Calculated properties

Q: What does scalar-relativistic ωB97M-V give for the isolated neutral Zn–Te diatomic system (lowest electronic state found, relative to the separate atoms) (remark: not checked against measurements)?
A: The E_int at R = 0.3 Å is 9489.2 eV, the E_int at R = 0.35 Å is 6378.6 eV, the E_int at R = 0.4 Å is 4492.1 eV, the E_int at R = 0.45 Å is 3189.0 eV, the E_int at R = 0.5 Å is 2272.2 eV and the E_int at R = 0.6 Å is 1243.0 eV.

Task: estimate the scalar-relativistic ωB97M-V result for the isolated neutral P–Br diatomic system (lowest electronic state found, relative to the separate atoms) (remark: not checked against measurements).
Answer: E_int at R = 1.8 Å -0.928 eV and E_int at R = 2 Å -2.617 eV

Task: estimate the scalar-relativistic PBE0 result for the isolated neutral N–I diatomic system (lowest electronic state found, relative to the separate atoms) (remark: not checked against measurements).
Answer: E_int at R = 1.1 Å 42.03 eV, E_int at R = 1.2 Å 24.50 eV, E_int at R = 1.3 Å 13.45 eV, E_int at R = 1.4 Å 6.641 eV, E_int at R = 1.5 Å 2.538 eV and E_int at R = 1.6 Å 0.139 eV

Task: estimate the scalar-relativistic ωB97M-V result for an isolated pair of neutral Tc and Rh atoms (lowest electronic state found, relative to the separate atoms) (remark: not checked against measurements).
Answer: E_int at R = 0.7 Å 931.2 eV, E_int at R = 0.8 Å 539.0 eV, E_int at R = 0.9 Å 313.7 eV, E_int at R = 1 Å 186.1 eV, E_int at R = 1.1 Å 111.3 eV and E_int at R = 1.2 Å 66.08 eV

Q: What does scalar-relativistic PBE0 give for the isolated neutral Na–Pt diatomic system (lowest electronic state found, relative to the separate atoms) (remark: not checked against measurements)?
A: The E_int at R = 0.25 Å is 8168.2 eV, the E_int at R = 0.3 Å is 5216.9 eV, the E_int at R = 0.35 Å is 3500.2 eV, the E_int at R = 0.4 Å is 2444.0 eV, the E_int at R = 0.45 Å is 1749.8 eV and the E_int at R = 0.5 Å is 1271.7 eV.

Q: What does scalar-relativistic MP2 give for the isolated neutral V–Zr diatomic system (lowest electronic state found, relative to the separate atoms) (remark: not checked against measurements; far from CCSD(T), as second order isn't enough)?
A: The E_int at R = 1.2 Å is 34.77 eV, the E_int at R = 1.3 Å is 17.80 eV, the E_int at R = 1.4 Å is 7.112 eV and the E_int at R = 1.6 Å is -3.523 eV.

Q: What does scalar-relativistic Hartree-Fock give for the isolated neutral He–Rh diatomic system (lowest electronic state found, relative to the separate atoms) (remark: not checked against measurements)?
A: The E_int at R = 0.3 Å is 802.6 eV, the E_int at R = 0.35 Å is 560.3 eV, the E_int at R = 0.4 Å is 396.0 eV, the E_int at R = 0.45 Å is 283.9 eV, the E_int at R = 0.5 Å is 206.7 eV and the E_int at R = 0.6 Å is 115.0 eV.

Q: What does scalar-relativistic CCSD(T) give for the isolated neutral As–Pb diatomic system (lowest electronic state found, relative to the separate atoms) (remark: not checked against measurements)?
A: The E_int at R = 0.8 Å is 604.5 eV, the E_int at R = 0.9 Å is 371.0 eV and the E_int at R = 1 Å is 229.7 eV.

Task: estimate the scalar-relativistic LDA result for the isolated neutral Sr–Sb diatomic system (lowest electronic state found, relative to the separate atoms) (remark: not checked against measurements).
Answer: E_int at R = 1.3 Å 75.04 eV, E_int at R = 1.4 Å 51.38 eV, E_int at R = 1.5 Å 35.09 eV, E_int at R = 1.6 Å 23.90 eV, E_int at R = 1.8 Å 10.88 eV and E_int at R = 2 Å 4.411 eV

Q: What does scalar-relativistic CCSD(T) give for the isolated neutral Fe–Tl diatomic system (lowest electronic state found, relative to the separate atoms) (remark: not checked against measurements; lacks spin-orbit coupling, which matters here)?
A: The E_int at R = 1 Å is 184.0 eV, the E_int at R = 1.1 Å is 120.1 eV, the E_int at R = 1.2 Å is 79.81 eV, the E_int at R = 1.3 Å is 53.76 eV, the E_int at R = 2 Å is 2.054 eV and the E_int at R = 2.2 Å is 0.269 eV.

Task: estimate the scalar-relativistic LDA result for the isolated neutral Mg–Ca diatomic system (lowest electronic state found, relative to the separate atoms) (remark: not checked against measurements).
Answer: E_int at R = 0.4 Å 1112.1 eV, E_int at R = 0.45 Å 805.1 eV, E_int at R = 0.5 Å 591.5 eV, E_int at R = 0.6 Å 340.4 eV, E_int at R = 0.7 Å 213.2 eV and E_int at R = 0.8 Å 143.6 eV

Task: estimate the scalar-relativistic Hartree-Fock result for the isolated neutral Cu–Mo diatomic system (lowest electronic state found, relative to the separate atoms) (remark: not checked against measurements).
Answer: E_int at R = 2.2 Å 1.093 eV